r²SCAN predicts that Be at the Σ9 (114)[1-10] symmetric tilt grain boundary in bcc Mo (substituting for Mo 1.5 Å from the boundary plane, one solute atom per 0.84 nm²) (remark: this method missed its lab check) has an energy change on moving the solute from a substitutional site in bulk Mo to the segregation site of -0.58 eV.